Q: What does r²SCAN+rVV10 give for Ag2O3(010) deposited on XeIF7(001)?
A: The separation work is 0.16 J m-2, the shortest interfacial contact distance is 2.41 Å and the interface dipole is 0.34 eV.

Q: What does r²SCAN+rVV10 give for F-43m InP(110) on C2/m MgV2O6(001)?
A: The separation work is 0.38 J m-2, the shortest interfacial contact distance is 2.14 Å and the interface dipole is -0.19 eV.

Q: What does r²SCAN+rVV10 give for Pr2O2S(0001) deposited on WS2(0001)?
A: The separation work is 0.41 J m-2, the shortest interfacial contact distance is 2.95 Å and the interface dipole is -0.07 eV.

Q: What does r²SCAN+rVV10 give for FeAl3Si2(001) deposited on NiCl2(0001) (remark: this method failed a lab check: work of separation)?
A: The separation work is 0.36 J m-2.